Al(CH2CHCH2)Cl(ads) on IrAl(110) with Al/Ir termination by rev-vdW-DF2 → shortest interfacial Al–Ir bond, adsorbate Al to surface Ir 2.52 Å, shortest Al_ads–Al_surf distance 2.65 Å, shortest interfacial C–Ir bond, adsorbate C to surface Ir 2.20 Å, Al-C bond length of the adsorbed species 2.09 Å, d_max(C-C) within the adsorbate 1.51 Å, Al-Cl bond length of the adsorbed species 2.14 Å
Al(acac) adsorbed on Ir(111), acac: acetylacetonate by rev-vdW-DF2 → shortest interfacial Al–Ir bond, adsorbate Al to surface Ir 2.43 Å, d_max(C-C) within the adsorbate 1.49 Å, Al-O bond length of the adsorbed species 1.82 Å, C-O bond length of the adsorbed species 1.30 Å